Simulation summary

non-crystalline InGaZnO4 formed by cooling at 270 kelvin per picosecond, O atom (bonded to 1 In, 1 Ga and 1 Zn at 1.84 to 2.08 Å), quenched, defect-free, sample ID 8 by r2SCAN with semicore states (remark: such values missed their lab check; a learned potential made the glass) => nuclear quadrupole coupling constant C_Q of ¹⁷O 4.32 MHz
amorphous In-Zn oxide (In:Zn = 2:1), O atom (bonded to 3 In and 1 Zn; 3.24 Å from the defect) at an O vacancy holding one H (charge +1; as H on metal; the missing O was bonded to 3 In and 1 Zn; nearest metals Zn at 1.8 Å, In at 2.1 Å, In at 2.3 Å, In at 2.6 Å and In at 3.4 Å) by HSE06 on r2SCAN geometries (remark: such values missed their lab check; a learned potential made the glass) => nuclear quadrupole coupling constant C_Q of ¹⁷O 3.53 MHz
amorphous oxide of In and Ga in the atomic ratio 1:5, O atom (bonded to 3 Ga; 3.29 Å from the defect) at interstitial H (charge +1; as a hydroxyl; nearest metals Ga at 2.5 Å, Ga at 2.5 Å, Ga at 2.7 Å, Ga at 2.8 Å and Ga at 3.1 Å) by HSE06 on r2SCAN geometries (remark: such values missed their lab check; a learned potential made the glass) => nuclear quadrupole coupling constant C_Q of ¹⁷O 5.56 MHz
amorphous oxide of Ga and Zn in the atomic ratio 5:1, O atom (bonded to 3 Ga; 2.08 Å from the defect) at interstitial H (charge -1; as a hydroxyl; nearest metals Ga at 2.6 Å, Zn at 2.7 Å, Ga at 3.1 Å, Ga at 3.2 Å and Ga at 3.3 Å) by LAK on r2SCAN geometries (remark: such values missed their lab check; a learned potential made the glass; metals trap two of the electrons, and in HSE06 such forms are almost never as stable as charge +1; includes a lasting rearrangement of the glass) => nuclear quadrupole coupling constant C_Q of ¹⁷O 2.66 MHz
amorphous InGaZnO_x (In/Ga/Zn molar ratio 1/3/6), O atom (neighbours Zn at 1.87 Å (which has 4 O), In at 2.05 Å (5 O), In at 2.07 Å (6 O); 2.4 Å from the defect) at interstitial H (charge -1; as H on metal; nearest metals Ga at 1.6 Å, Zn at 2.1 Å, In at 2.7 Å, Zn at 3.2 Å and Ga at 3.3 Å) by LAK on r2SCAN geometries (remark: such values missed their lab check; a learned potential made the glass; usually not the lowest form at this charge; includes a lasting rearrangement of the glass) => nuclear quadrupole coupling constant C_Q of ¹⁷O 4.18 MHz, asymmetry parameter of the nuclear quadrupole interaction 0.27
amorphous In-Ga-Zn oxide (In:Ga:Zn = 3:1:2), O atom (bonded to 2 In and 1 Ga at 1.84 to 2.15 Å), defect-free, quenched sample 7 by r2SCAN meta-GGA (remark: such values missed their lab check; a learned potential made the glass) => nuclear quadrupole coupling constant C_Q of ¹⁷O 3.57 MHz, asymmetry parameter of the nuclear quadrupole interaction 0.45
amorphous InGaZnO_x (In/Ga/Zn molar ratio 1/2/1), O atom (bonded to 1 In, 1 Ga and 1 Zn; 3.94 Å from the defect) at an O vacancy holding two H (charge +2; as one H on metal and a hydroxyl; the missing O was bonded to 2 In, 1 Ga and 1 Zn; nearest metals Zn at 2.0 Å, Ga at 2.1 Å, In at 2.5 Å, In at 2.9 Å and Ga at 3.2 Å) by r2SCAN meta-GGA (remark: such values missed their lab check; a learned potential made the glass) => nuclear quadrupole coupling constant C_Q of ¹⁷O 4.67 MHz, asymmetry parameter of the nuclear quadrupole interaction 0.65
amorphous InGaZnO_x (In/Ga/Zn molar ratio 10/1/1), O atom (bonded to 3 In and 1 Zn; 2.82 Å from the defect) at an O vacancy holding one H (charge +1; as H on metal; the missing O was bonded to 3 In; nearest metals In at 2.1 Å, In at 2.3 Å, In at 2.4 Å, In at 2.9 Å and Zn at 3.2 Å) by LAK on r2SCAN geometries (remark: such values missed their lab check; a learned potential made the glass) => nuclear quadrupole coupling constant C_Q of ¹⁷O -2.06 MHz
amorphous In-Zn oxide (In:Zn = 1:3), O atom (bonded to 4 Zn; 3.07 Å from the defect) at an O vacancy (charge 0; the missing O was bonded to 2 In and 1 Zn; nearest metals Zn at 1.6 Å, In at 1.9 Å, In at 2.3 Å, Zn at 2.7 Å and Zn at 3.1 Å) by r2SCAN meta-GGA (remark: such values missed their lab check; a learned potential made the glass; it may ionize in a larger cell) => nuclear quadrupole coupling constant C_Q of ¹⁷O 2.72 MHz, asymmetry parameter of the nuclear quadrupole interaction 0.39
amorphous Ga2O3, O atom (bonded to 3 Ga; 2.94 Å from the defect) at an O vacancy (charge 0; the missing O was bonded to 3 Ga; nearest metals Ga at 1.3 Å, Ga at 1.7 Å, Ga at 3.0 Å, Ga at 3.2 Å and Ga at 3.3 Å) by LAK on r2SCAN geometries (remark: such values missed their lab check; a learned potential made the glass; includes a lasting rearrangement of the glass) => nuclear quadrupole coupling constant C_Q of ¹⁷O 4.93 MHz
amorphous Ga-Zn oxide (Ga:Zn = 1:2), O atom (bonded to 1 Ga and 3 Zn; 2.85 Å from the defect) (the lower in coupling of 2 such) at an O vacancy holding two H (charge +2; as one H on metal and a hydroxyl; the missing O was bonded to 2 Ga and 1 Zn; nearest metals Ga at 1.8 Å, Ga at 1.9 Å, Zn at 2.3 Å, Zn at 2.7 Å and Zn at 3.6 Å) by r2SCAN meta-GGA (remark: such values missed their lab check; a learned potential made the glass) => nuclear quadrupole coupling constant C_Q of ¹⁷O -2.65 MHz, asymmetry parameter of the nuclear quadrupole interaction 0.58
amorphous InGaZnO_x (In/Ga/Zn molar ratio 1/4/1), O atom (bonded to 1 In, 1 Ga and 1 Zn at 1.87 to 2.21 Å), quenched, defect-free, sample ID 1 by HSE06 on r2SCAN geometries (remark: such values missed their lab check; a learned potential made the glass) => nuclear quadrupole coupling constant C_Q of ¹⁷O 4.75 MHz
amorphous InGaZnO_x (In/Ga/Zn molar ratio 2/2/1), O atom (of a hydroxyl; neighbours In at 2.08 Å (which has 5 O), In at 2.26 Å (6 O), In at 2.59 Å (5 O); H at 0.986 Å; 0.99 Å from the defect) at interstitial H (charge -1; as a hydroxyl; nearest metals In at 2.6 Å, In at 2.6 Å, In at 2.7 Å, Ga at 2.8 Å and In at 2.8 Å) by HSE06 on r2SCAN geometries (remark: such values missed their lab check; a learned potential made the glass; it may ionize in a larger cell; metals trap two of the electrons, and in HSE06 such forms are almost never as stable as charge +1) => nuclear quadrupole coupling constant C_Q of ¹⁷O -5.12 MHz, asymmetry parameter of the nuclear quadrupole interaction 0.81
amorphous In-Ga-Zn oxide (In:Ga:Zn = 4:1:1), O atom (bonded to 2 In and 1 Ga; 3.66 Å from the defect) at an O vacancy (charge 0; the missing O was bonded to 3 In and 1 Ga; nearest metals Ga at 1.5 Å, In at 1.8 Å, In at 2.3 Å, In at 2.8 Å and In at 3.8 Å) by LAK on r2SCAN geometries (remark: such values missed their lab check; a learned potential made the glass) => nuclear quadrupole coupling constant C_Q of ¹⁷O 4.52 MHz
amorphous InGaZnO_x (In/Ga/Zn molar ratio 2/1/2), O atom (bonded to 1 In and 3 Zn at 2.00 to 2.09 Å), quenched, defect-free, sample ID 3 by HSE06 on r2SCAN geometries (remark: such values missed their lab check; a learned potential made the glass) => nuclear quadrupole coupling constant C_Q of ¹⁷O 1.58 MHz
amorphous oxide of In and Zn in the atomic ratio 1:2, O atom (bonded to 2 In and 2 Zn; to 3 In and 2 Zn without the defect; 3.41 Å from the defect) at an O vacancy (charge +2; the missing O was bonded to 4 In; nearest metals In at 2.4 Å, In at 2.4 Å, In at 2.5 Å, In at 2.7 Å and Zn at 3.0 Å) by r2SCAN meta-GGA (remark: such values missed their lab check; a learned potential made the glass; the structure isn't a minimum in HSE06) => nuclear quadrupole coupling constant C_Q of ¹⁷O -1.56 MHz, asymmetry parameter of the nuclear quadrupole interaction 0.60
amorphous In2O3, O atom (bonded to 4 In; 3.23 Å from the defect) at an O vacancy holding two H (charge 0; as two H on metals; the missing O was bonded to 4 In; nearest metals In at 2.0 Å, In at 2.1 Å, In at 2.9 Å, In at 3.2 Å and In at 3.6 Å) by HSE06 on r2SCAN geometries (remark: such values missed their lab check; a learned potential made the glass; the structure isn't a minimum in HSE06) => nuclear quadrupole coupling constant C_Q of ¹⁷O 2.41 MHz
amorphous InGaZnO_x (In/Ga/Zn molar ratio 1/1/4), O atom (bonded to 1 Ga and 3 Zn at 1.90 to 2.08 Å), quenched, defect-free, sample ID 4 by r2SCAN with semicore states (remark: such values missed their lab check; a learned potential made the glass) => nuclear quadrupole coupling constant C_Q of ¹⁷O -3.61 MHz
amorphous oxide of In and Ga in the atomic ratio 1:1, O atom (bonded to 1 In and 2 Ga at 1.81 to 2.30 Å), quenched, defect-free, sample ID 2 by HSE06 on r2SCAN geometries (remark: such values missed their lab check; a learned potential made the glass) => nuclear quadrupole coupling constant C_Q of ¹⁷O 6.39 MHz
amorphous InGaZnO_x (In/Ga/Zn molar ratio 5/1/3), O atom (bonded to 2 In and 2 Zn; 2.99 Å from the defect) at interstitial H (charge -1; as H on metal; nearest metals In at 1.8 Å, Ga at 2.0 Å, Ga at 2.6 Å, Zn at 2.8 Å and In at 3.4 Å) by HSE06 on r2SCAN geometries (remark: such values missed their lab check; a learned potential made the glass; usually not the lowest form at this charge) => nuclear quadrupole coupling constant C_Q of ¹⁷O -2.69 MHz
amorphous In-Ga-Zn oxide (In:Ga:Zn = 1:3:2), O atom (bonded to 2 Ga and 2 Zn; 3.97 Å from the defect) at an O vacancy holding one H (charge +1; as H on metal; the missing O was bonded to 1 In, 1 Ga and 2 Zn; nearest metals Ga at 1.7 Å, Zn at 2.1 Å, Zn at 2.3 Å, In at 2.8 Å and Ga at 3.5 Å) by HSE06 on r2SCAN geometries (remark: such values missed their lab check; a learned potential made the glass) => nuclear quadrupole coupling constant C_Q of ¹⁷O 1.32 MHz
amorphous In-Ga-Zn oxide (In:Ga:Zn = 1:1:2), O atom (neighbours Ga at 1.80 Å (which has 4 O), Ga at 1.86 Å (4 O), Zn at 1.96 Å (4 O); 3.42 Å from the defect) at interstitial H (charge -1; as H on metal; nearest metals Zn at 1.7 Å, Zn at 1.8 Å, Ga at 2.2 Å, Zn at 2.9 Å and Zn at 3.1 Å) by HSE06 on r2SCAN geometries (remark: such values missed their lab check; a learned potential made the glass; usually not the lowest form at this charge; includes a lasting rearrangement of the glass) => nuclear quadrupole coupling constant C_Q of ¹⁷O 4.52 MHz, asymmetry parameter of the nuclear quadrupole interaction 0.88
amorphous In-Zn oxide (In:Zn = 1:1), O atom (bonded to 3 In at 2.05 to 2.12 Å), defect-free, quenched sample 4 by LAK on r2SCAN geometries (remark: such values missed their lab check; a learned potential made the glass) => nuclear quadrupole coupling constant C_Q of ¹⁷O 5.02 MHz
amorphous In-Ga-Zn oxide (In:Ga:Zn = 4:2:3), O atom (bonded to 2 In, 1 Ga and 1 Zn at 1.93 to 2.26 Å), defect-free, quenched sample 2 by r2SCAN meta-GGA (remark: such values missed their lab check; a learned potential made the glass) => nuclear quadrupole coupling constant C_Q of ¹⁷O 2.76 MHz, asymmetry parameter of the nuclear quadrupole interaction 0.78